DFT results

r2SCAN+D3(BJ) run on orthorhombic AlOBr (No. 59) finished: bulk modulus = 52 GPa
MACE-MPA-0 (machine-learned potential) run on MnHfF6 (R-3) (remark: doubtful; without LO-TO splitting) finished: maximum zone-center phonon frequency (no LO-TO splitting) = 630 cm^-1
PBEsol+DMFT run on Ta5Nb (P-3m1), -1.5% uniaxial strain along [0001] finished: largest paramagnetic-state d-shell local moment at long times = 0.127 μ_B, maximum short-time (τ = 0) d-shell moment = 1.730 μ_B, quasiparticle mass renormalization = 1.020
HSE06 run on monoclinic Pb2Sn2HgS5 (No. 8), +1.5% biaxial strain in the (001) plane finished: lattice constant a = 7.470 Å, b lattice parameter = 4.270 Å, length of lattice vector c = 16.60 Å, D_calc = 6.353 g/cm³, mean distance to the closest neighbouring atom = 2.634 Å, minimum first-shell distance around S = 2.367 Å
r2SCAN run on W4IrPt3 (Fmm2), +1.6% uniaxial strain along [010] finished: electronic density of states near the Fermi level (within about 0.2 eV) = 0.522 states/eV per atom, strain-induced change in total energy = 6.672 meV atom⁻¹, uniaxial stress (tension positive) = 8.666 GPa
PBEsol+SOC run on orthorhombic Co3Pd (No. 59) finished: magnetization M = 1.4 μ_B/atom
r2SCAN run on cubic Au2Ge (No. 225) finished: bulk modulus = 106 GPa
TASK run on orthorhombic C2Cl4N3P (No. 63), at 1 GPa (remark: doubtful) finished: CBM effective mass = 5.21 mₑ
PET-OMAD-S (machine-learned potential) run on trigonal Hf3TiC2S2 (No. 164), +1.2% biaxial strain in the (0001) plane finished: volume = 14 Å³/atom
HSE06+D3 run on orthorhombic C4H6O2 (No. 43), at 8 GPa finished: CBM effective mass = 1.36 mₑ
PBEsol run on tetragonal Sr4CdS5 (No. 87) finished: CBM effective mass = 0.33 mₑ
LDA run on tetragonal Cu2YMnSe4 (No. 121) (remark: doubtful: it includes the strain energy of another functional's geometry) finished: formation energy from the elements = -0.5 eV per atom
PBEsol run on tetragonal RbKSc2Sb2O (No. 107) finished: volume = 26 Å³/atom
PBEsol run on monoclinic YAlTa2O8 (No. 3) finished: threshold energy for strong absorption (10 per micrometer) = 4.342 eV, reflectivity at 589 nm = 15.89 %, index of refraction n for 589 nm light = 2.326, extinction coefficient at 589 nm = 0.000, index of refraction n for 193 nm light = 1.940, extinction coefficient at 193 nm = 1.155
vdW-DF-C09 run on cubic Ba3SrPo4 (No. 221) finished: volume = 43 Å³/atom
r2SCAN run on tetragonal Ti5WMn4 (No. 123), at 16 GPa finished: electronic density of states near the Fermi level (within about 0.2 eV) = 0.984 states/eV per atom